First-principles data

Pd3PtSi4 in Amm2 was studied in PBEsol, where its density of electronic states g(E) within roughly 0.2 eV on either side of the Fermi level equals 0.209 states/eV per atom.